## Al(CH₃)₂Cl on aluminum-terminated γ-TiAl(110) with a pre-existing bromine coverage of 7.3 atoms per nm², 1.37 nm² cell
rev-vdW-DF2 results
remark: the surface itself rearranges; the layer has a lower arrangement that the search missed; may include a further rebuilding of the surface
shortest Cl–Al bond length between adsorbate and surface: 2.36 Å
adsorbate Al–C bond length: 1.95 Å
adsorbate Al–Cl bond length: 2.32 Å

## monoclinic hafnium dioxide, tungsten-silicon pair (W(Hf)–Si(Hf)), net spin 1 μB at charge +1 and 2 μB at charge 0, in a metastable form at charge 0
DD-r2SCAN results
remark: the host also self-traps holes; such values missed their lab check
vertical emission energy for radiative hole capture at charge state 0: 3.30 eV
E_opt (vertical), hole photoionization to the valence band from charge +1: 5.36 eV

## hydroxylated monoclinic ZrO2(-111), with 4.5 bridging OH per nm², O atom (bonded to C and Si, and to Zr of the surface; accepting an H bond from O; one of 3 alike) of intact adsorbed Si(nPr)(OMe)3, coverage 0.75 per nm²
PBEsol ΔSCF on r2SCAN+rVV10 geometries results
remark: not checked against measurements; a bond of the surface opens
core-level O 1s binding-energy shift (relative to O bonded to C and Si in gaseous Si(nPr)(OMe)3): -0.40 eV

## β-Si₃N₄(0001) surface with 6.0 NH₂ groups and 6.0 NH groups per nm², etch step (*N)2(*NH)Si(SH) + HF(g) + H2O(g) → (*N)2SiF(SH) + *NH2 + H2O(g) (HF breaking the Si-N back bond (to *NH), with H2O as the proton's relay), 1.50 nm² cell
transition-state theory on RPBE//r2SCAN+rVV10 results
remark: r2SCAN+rVV10 missed its lab check on barriers; a higher saddle may lie on the way; a proton is already shared or passed in the adsorbed state; the path runs on past a lower adduct
base-10 logarithm of the first-order rate constant in s⁻¹ for reaction of the adsorbed reactant at 25 °C: -30.0
base-10 logarithm of the first-order rate constant in s⁻¹ for reaction of the adsorbed reactant at 250 °C: -11.7
base-10 logarithm of the first-order rate constant in s⁻¹ for reaction of the adsorbed reactant at 600 °C: -2.0

## surface-bound F atom on the Si-terminated PtSi(011) slab, axes b < a < c, 1.3 F atoms/nm², most stable site
rev-vdW-DF2 results
remark: this method missed its lab check on pure metals
reaction energy of HF(g) → F* + ½ H₂(g), negative if exothermic: -1.81 eV

## low-cristobalite SiO₂(101) (single-silanol coverage: 4.9 nm⁻²), band of the Si-O stretch of O bonded to Hf and Si (mixed with the Hf-O stretch of O bonded to Hf and Si; one mode per cell) at the reacting site before the step O-HfBr3* + H2S → O-HfBr2(SH)* + HBr (earlier: HfBr4 binds at O-H and loses Br as HBr), 1.6 nm² cell
r2SCAN+rVV10 results
average bond length for the stretching mode: 1.621 Å
bond-parallel Cartesian force constant k∥ between the two bonded atoms: 22.9 eV/Å²
fraction of the band's vibrational character from the assigned motion: 53 %

## non-crystalline In-Ga oxide of metal composition In:Ga = 3:1, Ga atom (bonded to 4 O at 1.85 to 1.89 Å), defect-free, quenched sample 7
r2SCAN results
remark: such values missed their lab check; a learned potential made the glass
⁷¹Ga quadrupole coupling constant (C_Q): -9.5 MHz
ηQ: 0.63

## Si(100)-(2×1), with one OH and one H on each dimer, and every OH on the same side of the row, C atom (in C6H19AlN3; bonded to 3 H and N; C-N 1.45 Å; one of 4 alike) of reacted Al(NMe2)3 (turned into C6H19AlN3 (with H from the slab, on O)), coverage 0.85 per nm²
PBEsol ΔSCF on r2SCAN+rVV10 geometries results
remark: not checked against measurements; the surface is metastable, as it has a lower form; other products may be lower
C 1s core-level shift (CLS) with respect to carbon bonded to 3 H and one N in the free tris(dimethylamido)aluminium molecule: -0.84 eV

## monoclinic gallia, silver at the gallium position, charge +1, spin 1/2, on the Ga site with 6 O at a mean 2.00 Å, about C1 symmetry, nucleus: Ag with 6 O at 1.98 to 2.22 Å, part of the defect, 2.15 Å from the atom with the most spin
PBEsol on HSE06 geometries results
integrated spin magnetization in the atom's Voronoi volume: 0.301 electrons

## hexagonal La2O3 in P-3m1, Zr on La's site next to a vacancy of La, in its lowest form at each charge
DD-r2SCAN results
remark: not checked against measurements
relaxation volume in charge state -3 with the Fermi level at the valence band maximum: 3.9 Å³
defect relaxation volume in charge state -3 at EF = E_CBM: 2.5 Å³

## amorphous phase of La₂Hf₂O₇, reaction La-O + HCl → La-Cl + H-O of one molecule with one La-O bond, at one 2.41 Å bond picked for a low transition state and for a low product, with the attacked La bonded to 6 O, and the leaving O to 1 Hf and 2 La at angles of 86° and 117° to the bond
PBE0-D3(BJ) on r2SCAN+rVV10 geometries results
remark: a learned potential made the glass; the molecule falls apart with no barrier; the attacked bond doesn't fully break
calculated product-state energy gap of the cell at the Gamma point: 6.21 eV

## interstitial H in amorphous In2O3 (in cells of 150 atoms), 150-atom sample no. 3
HSE06 (relaxed in HSE06) + transition-state theory with r2SCAN prefactors results
remark: a learned potential made the glass; the activation energy is too high, to judge by measurements on In-Ga-Zn oxides
Arrhenius activation energy of the defect diffusivity (q = +1, 100–400 °C): 1.12 eV
log₁₀(D₀ / cm² s⁻¹) for charge state +1, 100–400 °C: -2.3